Calculated properties

Formula & Symmetry & Case & Theory & Remark & Electron work function [eV] \\
\hline
Au5Ag6Ga & Immm & (001) facet, 17.9 Å film & LDA & - & 4.95 \\
VPt2S4Te2 & C2/m & ultrathin sheet, 1 layer & r²SCAN+D3(BJ) & doubtful: the cells may differ in a second way, such as a distortion that only some of them made, so their differences needn't come from the stated change & 5.41 \\
IrNi3CuAl5 & P4mm & (110) facet, 6.2 Å film & HISS & - & 4.87 \\
Sc2AgGa2 & P4/mbm & (100) facet, 6.7 Å film & r2SCAN & - & 3.59 \\
LaNiGe & P4/nmm & (100) facet, 6.3 Å film & BLYP & - & 2.01 \\
W5Mo4 & - & (100) film, about 9 Å thick, with Co for the outermost W & HSE06 & - & 4.29 \\
La3Pt3P2 & Cmcm & (110) facet, 7.8 Å film & PBEsol & - & 3.82 \\
CaSb & P63/mmc & (10-10) facet, 12.3 Å film & revTPSS & doubtful: the cells may differ in a second way, such as a distortion that only some of them made, so their differences needn't come from the stated change & 3.02 \\
AuIn8 & I4/mmm & (100) facet, 9.8 Å film & PBEsol & - & 3.86 \\
Cu6Zn5Al & Cmmm & (010) facet, 6.3 Å film & HSE12s & - & 4.59 \\
CaCuBi & - & thin film exposing the (110) face, about 9 Å thick, with Sr for the outermost Ca & PBEsol & - & 2.75 \\
Fe4Pt2Pd3 & C2/m & (100) surface, 8.0 Å film & r2SCAN & - & 4.40 \\
Ni2Se3S & - & neutral Ni on the Se site (NiSe) (site 3 of 3) in a sheet, 36-atom cell & rMS-RPBEl & - & 5.03 \\
Ta3WMo2 & P4/mmm & (110) facet, 6.8 Å film & r2SCAN & - & 4.74 \\
SrAg2GaS4 & - & thin film exposing the (100) face, about 10 Å thick (on the ordered crystal's own axes), with O for the outermost S & r2SCAN & - & 5.31 \\
Y3PtZn3Si2 & - & thin film exposing the (10-10) face, about 12 Å thick (on the ordered crystal's own axes), with Lu for the outermost Y & AM05 & - & 2.84 \\
MgAuZn2 & I-4m2 & (100) facet, 6.1 Å film & rev-vdW-DF2 & doubtful & 4.25 \\
HfAgCuIn & - & thin film exposing the (110) face, about 14 Å thick, with Pd for the outermost Ag & PBEsol & - & 4.48 \\
Ca5Ga & P4/mmm & (110) facet, 7.9 Å film & r2SCAN & - & 2.88 \\
MnFe3Ni2 & P4mm & (110) facet, 4.0 Å film & HSE06 & doubtful & 4.44 \\
Fe7Co & Fmmm & (110) surface, 7.9 Å film & PBEsol & doubtful & 5.32 \\
Mg8Au3Bi2 & Cmmm & (010) facet, 14.6 Å film & HSE06 & - & 4.47 \\
TiNbWAl & P4mm & (110) facet, 6.9 Å film & HSE06 & - & 4.67 \\
Sr4ZnIn3 & P4/mmm & (110) facet, 13.9 Å film & PBEsol & - & 3.02 \\
Mn3Ge & P63/mmc & (10-11) facet, 15.0 Å film & HSE06 & doubtful & 3.91 \\
Ru4GeSi3 & P4/mmm & (110) facet, 10.4 Å film & HSE06 & - & 4.91 \\
CoCr2Se4 & C2/m & (110) facet, 10.2 Å film & r2SCAN & - & 5.23 \\
MgScCu2Ga2 & P-3m1 & (11-20) facet, 4.2 Å film & r²SCAN+D3(BJ) & - & 4.30 \\
ZrTiFe2 & P4/mmm & (110) surface, 4.3 Å film & r2SCAN & doubtful & 3.78 \\
SrCaAg & C2/m & (001) surface, 21.7 Å film & PBEsol+D3(BJ) & - & 2.76 \\
CaMgAg5 & I-4m2 & (100) facet, 3.5 Å film & PBEsol & doubtful & 4.29 \\
AuAg4 & - & thin film exposing the (001) face, about 10 Å thick ({100} on the underlying cubic axes), with Pd for the outermost Ag & r2SCAN & - & 5.06 \\